Computed values

compound & space group & method & result \\
\hline
tetragonal ZnBeSi2P4 & I-4, No. 82 & r2SCAN shifted to the HSE06 gap & RI (long-wavelength limit) 2.97; optical dielectric constant 8.83; RI at 589 nm 3.23; static electronic birefringence 0.020; Δn(589 nm) 0.030; direct absorption onset at α = 1 μm⁻¹ 2.93 eV \\
cubic CdCoGd4 & F-43m, No. 216 & r²SCAN & density of electronic states at εF 0.66 per eV per atom \\
KCd4V3O12 & Cc & r²SCAN & elastic constant C44 18.3 GPa; elastic constant C55 37.5 GPa; elastic constant C66 8.8 GPa; elastic constant C15 6.7 GPa; elastic constant C25 5.9 GPa; elastic constant C35 -6.9 GPa \\
La6Pd6P17 & I-43m & r²SCAN & n(La 5d) per atom summed over filled states 2.0; band center ε_5d − EF of occupied La states -3.36 eV; n(La 4f) per atom summed over filled states 0.2; band center ε_4f − EF of occupied La states -2.27 eV; n(Pd 4d) per atom summed over filled states 9.1; band center ε_4d − EF of occupied Pd states -4.21 eV \\